Calculated properties

| compound | symmetry | case | method | electronic density of states near the Fermi level (within about 0.4 eV) [states/eV per atom] | spin polarization P close to the Fermi level [%] | net spin magnetization integrated over the cell [μB] | largest on-site spin moment [μB] |
|---|---|---|---|---|---|---|---|
| HfZrCrN3 | P3m1 | N_i^{×}, 36-atom cell | PBEsol | 0.286 | 9.10 | 0.819 | 2.390 |